formula & space group & functional & remark & result \\
\hline
calcium metavanadate (CaV$_2$O$_6$) & C2/m, #12 & BLYP & doubtful & hole mass (harmonic mean over directions) 4.029 m_e \\
GeO$_4$Sn & Cmmm, #65 & PBE & - & volume 11.1 Å³/atom \\